Q: What does r2SCAN give for PbCdSe$_2$ (lead cadmium selenide) (space group R$\bar{3}$m) (uniaxial strain ε = -1% along [0001])?
A: The energy relative to the unstrained cell is 0.511 meV/atom and the uniaxial stress, positive in tension is -0.572 GPa.

Task: estimate the r2SCAN+SOC result for Li$_2$PtS$_2$ (lithium platinum sulfide) (space group Cmc2$_1$).
Answer: formation energy -1.04 eV/atom

Task: estimate the HSE06 result for Be$_4$CdTe$_5$ (beryllium cadmium telluride) (space group I$\bar{4}$m2) (uniaxial strain ε = -0.8% along [001]).
Answer: mean transverse strain 0.255 %

Task: estimate the r2SCAN+rVV10 result for TaCr$_2$S$_6$ (tantalum chromium sulfide) (space group C2/m).
Answer: volume 18.6 Å³/atom

Task: estimate the PBEsol result for K$_2$MgBrClI$_2$ (space group Immm) (remark: without LO-TO splitting).
Answer: highest zone-center phonon frequency 280 cm-1

Q: What does HISS give for PtGe (space group P213) (remark: without LO-TO splitting)?
A: The highest zone-center phonon frequency is 198 cm-1.

Q: What does HSE06 give for HfMoSi (hafnium molybdenum silicide) (space group Fmmm)?
A: The volume is 16.1 Å³/atom.

Experiment gives unstrained As2Te3 (monoclinic, C2/m) a band gap of 1.0 eV (0 K).
Task: estimate the DD-r2SCANH result for α-As2Te3 (space group C2/m) (+1% biaxial strain in the (001) plane).
Answer: calculated smallest direct gap 0.673 eV